Computed values

HSE06 hybrid DFT gives orthorhombic Zr₃SnN in Cmcm, #63 (lattice parameters set to Ti₃SnN values) a density of states within about 0.2 eV of the Fermi level of 0.367 states/eV per atom.